Computed values

LiRaSb (P63/mmc) by r2SCAN+rVV10 -> electron density-of-states effective mass 0.69 m0, conduction band effective density of states Nc at room temperature 1.4e+19 cm^-3, spacing of the two lowest CBs 0.20 eV, hole eff. mass 0.52 m0, mh* (DOS) 0.86 m0, effective density of states for holes at room temperature 2e+19 cm^-3
AgMnPuO6 (P-31c) by r2SCAN -> electron density-of-states effective mass 16 m0, conduction band effective density of states Nc at room temperature 1.6e+21 cm^-3, energy separation to the next conduction band of the same spin 0.00 eV, energy of the opposite-spin conduction band minimum above the CBM 0.30 eV, hole eff. mass 1.5 m0, mh* (DOS) 1.6 m0
AmMn3Ba4O12 (R-3m, rhombohedral) by r2SCAN+U -> electron density-of-states effective mass 19 m0, conduction band effective density of states Nc at room temperature 2.1e+21 cm^-3, energy separation to the next conduction band of the same spin 0.00 eV, hole eff. mass 21 m0, mh* (DOS) 11 m0, effective density of states for holes at room temperature 9.4e+20 cm^-3
TiCs2Se2S (P-1, triclinic) by r2SCAN+rVV10 -> electron density-of-states effective mass 12 m0, conduction band effective density of states Nc at room temperature 1e+21 cm^-3, spacing of the two lowest CBs 0.72 eV, hole eff. mass 7.4 m0, mh* (DOS) 8.2 m0, effective density of states for holes at room temperature 5.9e+20 cm^-3